the gas-phase silylation IrCl(CO)3 + SiH2Cl2 → Ir(SiHCl2)(CO)3 + HCl / ωB97X-D3(BJ) / S(TS) − ΣS(isolated starting reactants) at 298 K and 1 bar for step 1 of 2 on the singlet path: -173.5 J/(mol K) / vibrational zero-point term in H(TS) − H(separated reactants) for elementary step 1 of 2 along the singlet route: 1.7 kJ mol⁻¹
gas-phase ligand exchange Ir(Me-amd)(CO)2 + SiH3N(CH3)2 → Ir(N(CH3)2)(CO)2 + SiH3N(C(CH3)(NCH3))(CH3), Me-amd: N,N'-dimethylacetamidinate / ωB97X-D3(BJ) / S(TS) − ΣS(isolated starting reactants) at 298 K and 1 bar for step 1 of 2 on the singlet path: -220.6 J/(mol K) / vibrational zero-point term in H(TS) − H(separated reactants) for elementary step 1 of 2 along the singlet route: 8.6 kJ mol⁻¹
gas-phase reaction Ir(acac) + CH4 → IrH(acac)(CH3), acac: acetylacetonate / ωB97X-D3(BJ) / S(TS) − ΣS(isolated starting reactants) at 298 K and 1 bar for step 2 of 2 on the singlet path: -127.1 J/(mol K) / vibrational zero-point term in H(TS) − H(separated reactants) for elementary step 2 of 2 along the singlet route: -1.4 kJ mol⁻¹
the gas-phase ligand exchange Co(CH2CHCH2)(CO)3 + BCl3 → CoCl(CO)3 + BCl2CH2CHCH2 / ωB97X-D3(BJ) / S(TS) − ΣS(isolated starting reactants) at 298 K and 1 bar for step 1 of 2 on the singlet path: -181.3 J/(mol K) / vibrational zero-point term in H(TS) − H(separated reactants) for elementary step 1 of 2 along the singlet route: 1.7 kJ mol⁻¹